Simulation summary

1. NaSb(PO4)2 in #12: r²SCAN shifted to the HSE06 gap photon energy hν at the 1 per micron onset of direct absorption 4.98 eV, calculated excess of the optical onset over the energy gap 0.43 eV, photon energy hν at the 10 per micron onset of direct absorption 5.58 eV, 589 nm absorption coefficient due to k-conserving transitions 0.00 per μm, ideal solar cell efficiency η (thickness L = 0.5 μm, direct absorption) 0.0 %
2. C8H4Br6 in C2/c: r²SCAN+rVV10 shifted to the HSE06 gap photon energy hν at the 1 per micron onset of direct absorption 4.16 eV, calculated excess of the optical onset over the energy gap 0.15 eV, photon energy hν at the 10 per micron onset of direct absorption 4.33 eV, 589 nm absorption coefficient due to k-conserving transitions 0.00 per μm, ideal solar cell efficiency η (thickness L = 0.5 μm, direct absorption) 0.0 %
3. barium magnesium carbonate in #148: r²SCAN shifted to the HSE06 gap photon energy hν at the 1 per micron onset of direct absorption 7.34 eV, calculated excess of the optical onset over the energy gap 1.09 eV, photon energy hν at the 10 per micron onset of direct absorption 8.12 eV, 589 nm absorption coefficient due to k-conserving transitions 0.00 per μm, ideal solar cell efficiency η (thickness L = 0.5 μm, direct absorption) 0.0 %
4. Ba2InAlO5 in #194: r²SCAN shifted to the HSE06 gap photon energy hν at the 1 per micron onset of direct absorption 3.65 eV, calculated excess of the optical onset over the energy gap 0.22 eV, photon energy hν at the 10 per micron onset of direct absorption 5.11 eV, 589 nm absorption coefficient due to k-conserving transitions 0.00 per μm, ideal solar cell efficiency η (thickness L = 0.5 μm, direct absorption) 0.9 %
5. zinc selenite in #14: r²SCAN shifted to the HSE06 gap photon energy hν at the 1 per micron onset of direct absorption 5.44 eV, calculated excess of the optical onset over the energy gap 0.13 eV, photon energy hν at the 10 per micron onset of direct absorption 5.79 eV, 589 nm absorption coefficient due to k-conserving transitions 0.00 per μm, ideal solar cell efficiency η (thickness L = 0.5 μm, direct absorption) 0.0 %
6. C12H32CuLi2O18 in #1: r²SCAN+rVV10 shifted to the HSE06 gap photon energy hν at the 1 per micron onset of direct absorption 4.94 eV, calculated excess of the optical onset over the energy gap 0.96 eV, photon energy hν at the 10 per micron onset of direct absorption 4.99 eV, 589 nm absorption coefficient due to k-conserving transitions 0.00 per μm, ideal solar cell efficiency η (thickness L = 0.5 μm, direct absorption) 0.0 %
7. BaAcAlS4 in #11: r²SCAN+rVV10 shifted to the HSE06 gap photon energy hν at the 1 per micron onset of direct absorption 3.73 eV, calculated excess of the optical onset over the energy gap 0.87 eV, photon energy hν at the 10 per micron onset of direct absorption 4.66 eV, 589 nm absorption coefficient due to k-conserving transitions 0.00 per μm, ideal solar cell efficiency η (thickness L = 0.5 μm, direct absorption) 1.0 %
8. GeOF2 in #52: r²SCAN+rVV10 shifted to the HSE06 gap photon energy hν at the 1 per micron onset of direct absorption 6.38 eV, calculated excess of the optical onset over the energy gap 0.19 eV, photon energy hν at the 10 per micron onset of direct absorption 7.07 eV, 589 nm absorption coefficient due to k-conserving transitions 0.00 per μm, ideal solar cell efficiency η (thickness L = 0.5 μm, direct absorption) 0.0 %
9. Mn3SnO8 in #186: r²SCAN+U shifted to the HSE06 gap photon energy hν at the 1 per micron onset of direct absorption 3.49 eV, calculated excess of the optical onset over the energy gap 0.14 eV, photon energy hν at the 10 per micron onset of direct absorption 3.80 eV, 589 nm absorption coefficient due to k-conserving transitions 0.00 per μm, ideal solar cell efficiency η (thickness L = 0.5 μm, direct absorption) 1.4 %
10. Na2Cr(CO3)(PO4) in #11: r²SCAN+U shifted to the HSE06 gap photon energy hν at the 1 per micron onset of direct absorption 5.52 eV, calculated excess of the optical onset over the energy gap 0.22 eV, photon energy hν at the 10 per micron onset of direct absorption 6.07 eV, 589 nm absorption coefficient due to k-conserving transitions 0.00 per μm, ideal solar cell efficiency η (thickness L = 0.5 μm, direct absorption) 0.0 %
11. CdPa2O6 in #71: r²SCAN shifted to the HSE06 gap photon energy hν at the 1 per micron onset of direct absorption 4.58 eV, calculated excess of the optical onset over the energy gap 0.33 eV, photon energy hν at the 10 per micron onset of direct absorption 4.84 eV, 589 nm absorption coefficient due to k-conserving transitions 0.00 per μm, ideal solar cell efficiency η (thickness L = 0.5 μm, direct absorption) 0.0 %
12. Cs2PoBr2Cl4 in #139: r²SCAN shifted to the HSE06 gap + SOC photon energy hν at the 1 per micron onset of direct absorption 2.96 eV, calculated excess of the optical onset over the energy gap 0.39 eV, photon energy hν at the 10 per micron onset of direct absorption 2.97 eV, 589 nm absorption coefficient due to k-conserving transitions 0.00 per μm, ideal solar cell efficiency η (thickness L = 0.5 μm, direct absorption) 4.3 %
13. Cu2(SeO3)2·H2O in #14: r²SCAN shifted to the HSE06 gap photon energy hν at the 1 per micron onset of direct absorption 3.73 eV, calculated excess of the optical onset over the energy gap 0.07 eV, photon energy hν at the 10 per micron onset of direct absorption 3.90 eV, 589 nm absorption coefficient due to k-conserving transitions 0.00 per μm, ideal solar cell efficiency η (thickness L = 0.5 μm, direct absorption) 0.5 %
14. Ca2LaRuO6 in P21/c: r²SCAN shifted to the HSE06 gap photon energy hν at the 1 per micron onset of direct absorption 2.98 eV, calculated excess of the optical onset over the energy gap 0.12 eV, photon energy hν at the 10 per micron onset of direct absorption 3.18 eV, 589 nm absorption coefficient due to k-conserving transitions 0.00 per μm, ideal solar cell efficiency η (thickness L = 0.5 μm, direct absorption) 4.6 %
15. Bi4(BO3)4(O2) in P-1: r²SCAN shifted to the HSE06 gap photon energy hν at the 1 per micron onset of direct absorption 2.97 eV, calculated excess of the optical onset over the energy gap 0.12 eV, photon energy hν at the 10 per micron onset of direct absorption 5.64 eV, 589 nm absorption coefficient due to k-conserving transitions 0.00 per μm, ideal solar cell efficiency η (thickness L = 0.5 μm, direct absorption) 3.8 %
16. Li2Tl2NiF6 in #166: r²SCAN+U shifted to the HSE06 gap photon energy hν at the 1 per micron onset of direct absorption 5.44 eV, calculated excess of the optical onset over the energy gap 0.20 eV, photon energy hν at the 10 per micron onset of direct absorption 5.54 eV, 589 nm absorption coefficient due to k-conserving transitions 0.00 per μm, ideal solar cell efficiency η (thickness L = 0.5 μm, direct absorption) 0.0 %
17. C9H13NO6 in #4: r²SCAN+rVV10 shifted to the HSE06 gap photon energy hν at the 1 per micron onset of direct absorption 7.05 eV, calculated excess of the optical onset over the energy gap 0.02 eV, photon energy hν at the 10 per micron onset of direct absorption 7.40 eV, 589 nm absorption coefficient due to k-conserving transitions 0.00 per μm, ideal solar cell efficiency η (thickness L = 0.5 μm, direct absorption) 0.0 %
18. Na3TbHo2S6 in #12: r²SCAN shifted to the HSE06 gap (remark: 4f levels left out) photon energy hν at the 1 per micron onset of direct absorption 4.03 eV, calculated excess of the optical onset over the energy gap 0.82 eV, photon energy hν at the 10 per micron onset of direct absorption 4.09 eV, 589 nm absorption coefficient due to k-conserving transitions 0.00 per μm, ideal solar cell efficiency η (thickness L = 0.5 μm, direct absorption) 0.0 %
19. CsBa(BH4)3 in P21212: r²SCAN shifted to the HSE06 gap photon energy hν at the 1 per micron onset of direct absorption 7.37 eV, calculated excess of the optical onset over the energy gap 0.07 eV, photon energy hν at the 10 per micron onset of direct absorption 7.58 eV, 589 nm absorption coefficient due to k-conserving transitions 0.00 per μm, ideal solar cell efficiency η (thickness L = 0.5 μm, direct absorption) 0.0 %
20. C19H18O in #5: r²SCAN+rVV10 shifted to the HSE06 gap photon energy hν at the 1 per micron onset of direct absorption 3.49 eV, calculated excess of the optical onset over the energy gap 0.00 eV, photon energy hν at the 10 per micron onset of direct absorption 3.53 eV, 589 nm absorption coefficient due to k-conserving transitions 0.00 per μm, ideal solar cell efficiency η (thickness L = 0.5 μm, direct absorption) 1.3 %
21. KNb3O6(SeO3)2 in #57: r²SCAN shifted to the HSE06 gap photon energy hν at the 1 per micron onset of direct absorption 4.11 eV, calculated excess of the optical onset over the energy gap 0.29 eV, photon energy hν at the 10 per micron onset of direct absorption 4.71 eV, 589 nm absorption coefficient due to k-conserving transitions 0.00 per μm, ideal solar cell efficiency η (thickness L = 0.5 μm, direct absorption) 0.0 %
22. PdS2O7 in P21/c: r²SCAN shifted to the HSE06 gap photon energy hν at the 1 per micron onset of direct absorption 3.08 eV, calculated excess of the optical onset over the energy gap 0.06 eV, photon energy hν at the 10 per micron onset of direct absorption 3.79 eV, 589 nm absorption coefficient due to k-conserving transitions 0.00 per μm, ideal solar cell efficiency η (thickness L = 0.5 μm, direct absorption) 2.6 %
23. Li6AtBr5 in #12: r²SCAN shifted to the HSE06 gap photon energy hν at the 1 per micron onset of direct absorption 5.21 eV, calculated excess of the optical onset over the energy gap 0.26 eV, photon energy hν at the 10 per micron onset of direct absorption 5.97 eV, 589 nm absorption coefficient due to k-conserving transitions 0.00 per μm, ideal solar cell efficiency η (thickness L = 0.5 μm, direct absorption) 0.0 %
24. CaGa2SiN4 in I-42m: r²SCAN shifted to the HSE06 gap photon energy hν at the 1 per micron onset of direct absorption 3.54 eV, calculated excess of the optical onset over the energy gap 0.43 eV, photon energy hν at the 10 per micron onset of direct absorption 4.86 eV, 589 nm absorption coefficient due to k-conserving transitions 0.00 per μm, ideal solar cell efficiency η (thickness L = 0.5 μm, direct absorption) 0.9 %